First-principles data

Task: estimate the r2SCAN meta-GGA result for the tetragonal (P42/nmc) phase of Hf$_{0.5}$Zr$_{0.5}$O$_{2}$ doped with Al on 6.25% of cation sites, with 1.56% of the O sites vacant for charge compensation (epitaxially strained to the (111) plane of the polar phase at -3% biaxial strain, in its own lowest-energy orientation, single Hf$_{15}$Zr$_{15}$Al$_{2}$O$_{63}$ SQS) (remark: not checked against measurements; the tetragonal cell is distorted, and is tetragonal only on average).
Answer: computed band gap (counting any defect levels) 4.51 eV

Task: estimate the HSE06 on r2SCAN+rVV10 geometries result for the 180° polarization domain wall on (21-30) in wurtzite-structure ZnO (at +3% biaxial strain transverse to the polar axis, IDB* domain wall, kink-to-kink distance 2½ cells, step carried by the kinks already present) (remark: not checked against measurements; small changes of the gap are unreliable).
Answer: computed band gap (of a single domain, on the supercell's k-mesh) 2.51 eV, computed band gap (with the walls, on the supercell's k-mesh) 2.51 eV, valence band edge relative to a single domain's 0.01 eV and conduction band edge relative to a single domain's 0.01 eV

Q: What does HSE06 on r2SCAN+rVV10 geometries give for polar orthorhombic Hf$_{0.5}$Zr$_{0.5}$O$_{2}$ (space group 29) with cation-site Lu at 12.5% and compensating O vacancies on 3.12% of the O sublattice (unstressed, one Hf$_{14}$Zr$_{14}$Lu$_{4}$O$_{62}$ SQS, +P to −P along the lowest unconstrained path located, 32 f.u. switched)?
A: The computed band gap (at the transition state) is 5.37 eV.

Task: estimate the DD-PBE0 on r2SCAN+rVV10 geometries result for an anatase TiO$_{2}$ supercell of 8 formula units with 1 Lu substituting for Ti and 1 F for O (lowest arrangement found, stress-free, space group Cmm2) (remark: not checked against measurements; 4f levels left out).
Answer: computed band gap 3.67 eV

Q: What does DFT-LDA give for a 4-layer stack of MoSi2N4 in AbBcBbA BcCaCcB AbBcBbA BcCaCcB stacking (stacking written from the bottom layer up, anion sites capitalized) (remark: not checked against measurements)?
A: The computed band gap is 1.57 eV.

Task: estimate the DFT (PBEsol) result for tetragonal (P42/nmc) Hf0.5Zr0.5O2 with Gd on 6.25% of the cation sites and compensating vacancies on 1.56% of the O sites (stress-free, one quasi-random Hf15Zr15Gd2O63 cell) (remark: not checked against measurements; 4f levels left out).
Answer: computed band gap (counting any defect levels) 4.07 eV

Q: What does HSE06 on r2SCAN+rVV10 geometries give for polar orthorhombic Hf$_{0.5}$Zr$_{0.5}$O$_{2}$ with Ti substituting for 6.25% of the cations ((001) layer, -3% biaxial strain, one quasi-random Hf$_{15}$Zr$_{15}$Ti$_{2}$O$_{64}$ structure, lowest polarization-inversion path found with no constraint on the path, 32 formula units)?
A: The computed band gap (at the transition state) is 4.77 eV.

Q: What does DFT-LDA give for wurtzite AlN with Zn on 6.25% of the cation sites and compensating vacancies on 2.08% of the N sites (stress-free, one quasi-random Al45Zn3N47 cell) (remark: the same calculation in HSE06 missed its lab check)?
A: The computed band gap (counting any defect levels) is 1.45 eV.

Q: What does DD-PBE0 on r2SCAN+rVV10 geometries give for the perovskite compound PbTiO$_{3}$ ((001) film at +2% biaxial strain, space group Amm2) (remark: not checked against measurements)?
A: The computed band gap is 3.16 eV.

Q: What does r2SCAN meta-GGA give for B1-phase GaN with Mg occupying 12.5% and Si occupying 12.5% of cation sites (stress-free, Ga$_{36}$Mg$_{6}$Si$_{6}$N$_{48}$ SQS supercell, one configuration) (remark: the same calculation in HSE06 missed its lab check)?
A: The computed band gap (counting any defect levels) is 1.68 eV.

Task: estimate the HSE06 on r2SCAN+rVV10 geometries result for w-Al$_{0.67}$Sc$_{0.33}$N:B with B at 8.33% of cation sites (stress-free, Al$_{28}$Sc$_{16}$B$_{4}$N$_{48}$ SQS supercell, one configuration) (remark: this method missed its lab check).
Answer: computed band gap (counting any defect levels) 3.64 eV

Q: What does HSE06 on r2SCAN+rVV10 geometries give for La/N co-doped SrTiO$_{3}$ perovskite (1 La replacing Sr and 1 N replacing O per 4 f.u.) (most favorable arrangement found, P1 symmetry, no external stress) (remark: not checked against measurements)?
A: The computed band gap is 2.48 eV.

Task: estimate the r2SCAN meta-GGA result for Hf$_{0.5}$Zr$_{0.5}$O$_{2}$:Ge (polar orthorhombic, Pca2_1) with Ge on 6.25% of cation sites and 3.12% of O sites vacant, the vacancies uncompensated (stress-free, Hf$_{15}$Zr$_{15}$Ge$_{2}$O$_{62}$ SQS supercell, one configuration) (remark: not checked against measurements).
Answer: computed band gap (counting any defect levels) 3.06 eV

Q: What does HSE06 on r2SCAN+rVV10 geometries give for Hf$_{0.5}$Zr$_{0.5}$O$_{2}$:Mg (3.12 cat%) in the monoclinic P21/c phase with compensating V_O on 1.56% of sites (epitaxially strained to the (001) plane of the polar phase at +2% biaxial strain, in its own lowest-energy orientation, single Zr$_{16}$Hf$_{15}$MgO$_{63}$ SQS) (remark: not checked against measurements)?
A: The computed band gap (counting any defect levels) is 5.40 eV.

Task: estimate the HSE06 on r2SCAN+rVV10 geometries result for orthorhombic Pca21 HfO$_{2}$ in which Al takes 12.5% of the metal sites by filling one adjacent metal plane after another normal to the a axis and 3.12% of the O atoms are removed to balance the charge (zero stress, Hf$_{28}$Al$_{4}$O$_{62}$ supercell, homogeneous polarization switching via the tetragonal phase) (remark: the tetragonal structure is distorted).
Answer: computed band gap (at the transition state) 5.81 eV

Q: What does r2SCAN+rVV10 give for the tetragonal (P42/nmc) phase of HfO$_{2}$ doped with Ba on 3.12% of cation sites, with 1.56% of the O sites vacant for charge compensation (epitaxially strained to the (001) plane of the polar phase at -1% biaxial strain, in its own lowest-energy orientation, single Hf$_{31}$BaO$_{63}$ SQS) (remark: not checked against measurements; the tetragonal cell is distorted, and is tetragonal only on average)?
A: The computed band gap (counting any defect levels) is 4.71 eV.

Task: estimate the HSE06 on r2SCAN+rVV10 geometries result for wurtzite Al$_{0.75}$Sc$_{0.25}$N with silicon substituted on 12.5% of cation sites and a compensating cation-vacancy concentration of 4.17% of cation sites (stress-free, one Al$_{28}$Sc$_{12}$Si$_{6}$N$_{48}$ SQS, homogeneous ferroelectric reversal along the path through the layered-hexagonal nonpolar reference).
Answer: computed band gap (at the transition state) 3.35 eV

Q: What does DFT (PBEsol) give for layered hexagonal (held flat) Ga0.75Sc0.25N with Al on 8.33% of the cation sites (stress-free, one quasi-random Ga32Sc12Al4N48 cell) (remark: the same calculation in HSE06 missed its lab check)?
A: The computed band gap (counting any defect levels) is 1.68 eV.

Task: estimate the HSE06 on r2SCAN+rVV10 geometries result for anion-substituted WZ Al$_{0.75}$Sc$_{0.25}$N ([P] = 8.33% of anions) (stress-free, Al$_{36}$Sc$_{12}$P$_{4}$N$_{44}$ SQS supercell, one configuration) (remark: this method missed its lab check).
Answer: computed band gap (counting any defect levels) 2.82 eV

Task: estimate the HSE06 on r2SCAN+rVV10 geometries result for defect-pyrochlore CdSnO3 (stress-free, space group Fd-3m) (remark: not checked against measurements; the defect-pyrochlore cell's phonons weren't tested).
Answer: computed band gap 0.83 eV

Task: estimate the HSE06 on r2SCAN+rVV10 geometries result for La-doped ferroelectric HfO$_{2}$ (Pca21, 6.25% cation substitution, 1.56% of O sites vacant for charge compensation) with dopants filling adjacent (001) cation planes one after another (zero stress, Hf$_{30}$La$_{2}$O$_{63}$ supercell, homogeneous polarization switching via the tetragonal phase) (remark: the tetragonal structure is distorted).
Answer: computed band gap (at the transition state) 5.39 eV

Q: What does HSE06 hybrid DFT give for tetragonal (P42/nmc) HfO2 with Mg on 6.25% of the cation sites and Ta on 12.5% of the cation sites (stress-free, one quasi-random Hf26Ta4Mg2O64 cell) (remark: not checked against measurements; the tetragonal cell is distorted, and is tetragonal only on average)?
A: The computed band gap (counting any defect levels) is 5.39 eV.

Task: estimate the HSE06 on r2SCAN+rVV10 geometries result for polar orthorhombic HfO$_{2}$ with Si substituting for 6.25% of the cations ((001) film, -1% biaxial strain, Hf$_{30}$Si$_{2}$O$_{64}$ SQS cell, homogeneous polarization switching via the tetragonal phase) (remark: the tetragonal structure is distorted).
Answer: computed band gap (at the transition state) 6.08 eV

Task: estimate the PBEsol on r2SCAN+rVV10 geometries result for bulk tetragonal (P4mm) BaTiO3 (at -1% biaxial strain in its (001) plane) (remark: not checked against measurements).
Answer: computed band gap 1.85 eV

Task: estimate the HSE06 on r2SCAN+rVV10 geometries result for polar orthorhombic (Pca21) Hf0.5Zr0.5O2 with La on 3.12% of the cation sites, Sc on 3.12% of the cation sites and compensating vacancies on 1.56% of the O sites (stress-free, one quasi-random Hf15Zr15LaScO63 cell, lowest unconstrained path found for polarization reversal in 32 formula units).
Answer: computed band gap (at the transition state) 5.54 eV

Q: What does HSE06 on r2SCAN+rVV10 geometries give for wurtzite GaN with 8.33% Mg and 8.33% Ti on the cation sublattice (film orientation (0001), +2% biaxial strain, Ga$_{40}$Mg$_{4}$Ti$_{4}$N$_{48}$ simulation cell, one quasi-random structure) (remark: this method missed its lab check)?
A: The computed band gap (counting any defect levels) is 3.01 eV.

Task: estimate the DFT (PBEsol) result for Mg-substituted polar orthorhombic Hf$_{0.5}$Zr$_{0.5}$O$_{2}$ with Mg on 3.12% of cation sites, having compensating vacancies on 1.56% and uncompensated vacancies on 3.12% of its O sites (stress-free, Zr$_{16}$Hf$_{15}$MgO$_{61}$ SQS supercell, one configuration) (remark: not checked against measurements).
Answer: computed band gap (counting any defect levels) 1.38 eV

Q: What does HSE06 hybrid DFT give for Pca2₁ ZrO$_{2}$ with 12.5% V on cation sites and 6.25% N on anion sites (stress-free, Zr$_{28}$V$_{4}$O$_{60}$N$_{4}$ SQS supercell, one configuration) (remark: not checked against measurements; the polar phase is strongly distorted; a more distorted form of the stress-free polar phase is lower)?
A: The computed band gap (counting any defect levels) is 3.89 eV.

Q: What does HSE06 on r2SCAN+rVV10 geometries give for B1-phase GaN with Ca occupying 12.5% and Ti occupying 12.5% of cation sites (stress-free, Ga$_{36}$Ca$_{6}$Ti$_{6}$N$_{48}$ SQS supercell, one configuration) (remark: this method missed its lab check)?
A: The computed band gap (counting any defect levels) is 3.01 eV.

Q: What does HSE06 hybrid DFT give for the tetragonal (P42/nmc) phase of HfO$_{2}$ doped with Pr on 6.25% of cation sites, with 1.56% of the O sites vacant for charge compensation (stress-free, Hf$_{30}$Pr$_{2}$O$_{63}$ SQS supercell, one configuration) (remark: not checked against measurements; the tetragonal cell is distorted, and is tetragonal only on average; 4f levels left out)?
A: The computed band gap (counting any defect levels) is 5.90 eV.

Q: What does HSE06 on r2SCAN+rVV10 geometries give for (In, Ta) co-doped monoclinic ZrO$_{2}$ (P21/c) with 12.5% In and 12.5% Ta on the cation sites (stress-free, Zr$_{24}$In$_{4}$Ta$_{4}$O$_{64}$ SQS supercell, one configuration) (remark: not checked against measurements)?
A: The computed band gap (counting any defect levels) is 4.91 eV.

Task: estimate the DD-PBE0 on r2SCAN+rVV10 geometries result for defective SrTiO$_{3}$ in the perovskite structure with 1 O vacancy and 1 Ti-site Zn per 8 f.u. (most favorable arrangement found, P1 symmetry, no external stress) (remark: not checked against measurements; its symmetry isn't settled).
Answer: computed band gap 2.96 eV